First-principles data

- ZnCaO2 (No. 62): MS1 theoretical band gap 2.45 eV
- HfCu4Ga (F-43m): PBEsol theoretical band gap 0.00 eV
- rock-salt HfC (Fm-3m), +1.5% uniaxial strain along [110]: revTPSS theoretical band gap 0.00 eV
- tetragonal WO3 (P4/ncc), +1.5% uniaxial strain along [110]: r²SCAN theoretical band gap 1.24 eV; vs expt.: unstrained WO3 (phase not stated): band gap 2.8 eV (orthorhombic)